1. otherwise clean Ge(001)-2×1, strained by −3.0% in its plane, reaction SiH3* → SiH2* + H* (decomposition of an adsorbed fragment; the group's H moves to a surface Ge atom that is three or more bonds from its site, and its Si atom bonds to a surface Ge atom that is two bonds from its site) at the two atoms of one dimer (Ge-SiH3 and Ge-H), 2.41 nm² cell: transition-state theory on rev-vdW-DF2//r²SCAN+rVV10 (remark: r2SCAN+rVV10 missed its lab check on barriers; a lower path may exist; a state with two lone dangling bonds may have a lower, spin-polarized form) decadic logarithm of the kinetic constant for passing over the barrier, k in s⁻¹, at 300 °C 0.4, decadic logarithm of the kinetic constant for passing over the barrier, k in s⁻¹, at 400 °C 2.2, decadic logarithm of the kinetic constant for passing over the barrier, k in s⁻¹, at 500 °C 3.5
2. anatase TiO2 co-doped with 1 In substituting for Ti and 1 interstitial Li per 16 formula units, most stable configuration found, fully relaxed, Pm symmetry, ideal anatase axes, a ≤ b: PBEsol on r²SCAN+rVV10 geometries (remark: not checked against measurements; functionals give different space groups) average a-axis dynamical effective charge of indium 3.84 e, mean Born charge of indium in the b direction 3.85 e, mean cc component of the Born effective charge tensor of In 3.83 e, average a-axis dynamical effective charge of titanium 6.43 e, mean Born charge of titanium in the b direction 6.39 e, mean cc component of the Born effective charge tensor of Ti 5.61 e
3. amorphous Ga-Zn oxide (Ga:Zn = 1:5), O atom (bonded to 1 Ga and 3 Zn at 1.95 to 2.11 Å), defect-free, quenched sample 3: r2SCAN (remark: such values missed their lab check; a learned potential made the glass) ¹⁷O quadrupole coupling constant (C_Q) 2.01 MHz, quadrupolar asymmetry parameter ηQ 0.64
4. N dangling bond (two Si back-bonds) carrying added H in the interface region of Si3N4 on polar GaN, 4.6 Å inside the a-Si3N4 layer, measured from interface 2 with the N-face (000-1) of GaN: HSE06 (remark: one site in one model) M_tot (spin) for charge state 0 0.00 μ_B